Simulation summary

Ba4 Ca4 F19 H5 Sr4 in P-42m by DD-r²SCANH with spin-orbit coupling => minimum direct energy gap less the fundamental gap with the dielectric-dependent hybrid DD-r²SCANH 0.00 eV
As4 Th3 in I-43d, face: (1 0 0) by r²SCAN+rVV10 => E_surf of the energetically most favourable (100) termination 1.19 J m-2